DFT results

With MACE-MPA-0 (machine-learned potential), we obtain for Cl substituting for Te (next to 3 Pd) in HfPdTe4 in P-3m1 (1 in 16) (remark: doubtful: it includes the strain energy of another functional's geometry) a substitution energy E_sub of -0.29 eV.